Calculated properties

At the DFT-r2SCAN level, Ti9Ta3Sn6C8 (titanium tantalum tin carbide) (#6) shows an E_form of -0.8 eV/atom.
At the r2SCAN+U+rVV10 level, Co2(SeO3)(TeO3) (#146) shows an E_form of -1.1 eV/atom.
At the r2SCAN+rVV10 level, Bi2In3OF13 (P-1) shows an E_form of -2.6 eV/atom.
According to DFT-r2SCAN, CoSe (cobalt selenide) (#160) has an E_form of -0.2 eV/atom. Experimentally, CoSe (P63/mmc) has a formation enthalpy of -14.6 kcal/mol, or -0.317 eV/atom (298 K).
At the DFT-r2SCAN level, TlBa2NbO6 (Fm-3m) shows an E_form of -2.6 eV/atom.
According to DFT-r2SCAN, K5Ba3Bi4Zr4O24 (#215) has an E_form of -2.3 eV/atom.
At the r2SCAN+D4 level, BiSb2As (#160) shows an E_form of 0.0 eV/atom.
At the DFT-r2SCAN level, Ba3CaMgSi2N6 (P-1) shows an E_form of -1.2 eV/atom.
According to DFT-HSE06, ordered Mg0.7Zn0.3O (#59) has an E_form of -2.4 eV/atom.
According to DFT-r2SCAN, SrCaFeAlO5 (#19) has an E_form of -2.8 eV/atom.
According to DFT-r2SCAN, AlHf7Ge15O44(AsO4) (#1) has an E_form of -2.4 eV/atom.
According to DFT-r2SCAN, NdCu4P2 (neodymium copper phosphide) (#166) has an E_form of -0.6 eV/atom.
According to DFT-r2SCAN, CaF2 (Pnma) has an E_form of -4.2 eV/atom. Measurements on CaF2 (Fm-3m) find a formation enthalpy of -1228 kJ/mol (298 K).
According to r2SCAN+rVV10, TlSiTe2 (#121) has an E_form of -0.2 eV/atom.
At the r2SCAN+rVV10 level, Ac2O3 (Ia-3) shows an E_form of -3.6 eV/atom.
At the HSEsol level, SrCu16Be7SnSi7Te32 (#111) shows an E_form of -0.3 eV/atom.
According to DFT-r2SCAN, Sc3Ni7B2 (R-3m) has an E_form of -0.5 eV/atom.
At the DFT-r2SCAN level, AgHg2InS4 (I-42m) shows an E_form of -0.4 eV/atom.
At the r2SCAN+rVV10 level, Nb2TeSe3I4 (P-1) shows an E_form of -0.6 eV/atom.
At the DFT-r2SCAN level, ordered Sc0.25Ga0.75N (#8) shows an E_form of -0.9 eV/atom.
At the r2SCAN+rVV10 level, Ba3Sr2Sn4O13 (barium strontium tin oxide) (#63) shows an E_form of -2.6 eV/atom.
At the DFT-r2SCAN level, Sr3SbBr3 (Pm-3m) shows an E_form of -2.0 eV/atom.
At the DFT-r2SCAN level, Nb3B2 (niobium boride) (#127) shows an E_form of -0.7 eV/atom.
According to r2SCAN+rVV10, TaPt2S4 (tantalum platinum sulfide) (#12) has an E_form of -0.6 eV/atom.
According to r2SCAN+rVV10, Li2Tl3AgIn6Se12 (#12) has an E_form of -0.7 eV/atom.
At the DFT-r2SCAN level, VMo2O6 (vanadium molybdenum oxide) (#136) shows an E_form of -2.3 eV/atom.
At the r2SCANh level, TlAg6Cu6Al11S24 (C2) shows an E_form of -0.9 eV/atom.
At the r2SCANh level, AgBi23Al8O48 (silver bismuth aluminum oxide) (#6) shows an E_form of -1.6 eV/atom.
According to DFT-r2SCAN, La2Zn4ThO4S5 (#115) has an E_form of -2.3 eV/atom.
According to DFT-PBEsol, LiZr2Nb2Ge2O (P4/nmm) has an E_form of -1.1 eV/atom.
According to r2SCAN+U, Rb8Mo3O12(AsO4) (#2) has an E_form of -2.0 eV/atom.
According to DFT-r2SCAN, Au2In3 intermetallic (#194) has an E_form of -0.3 eV/atom.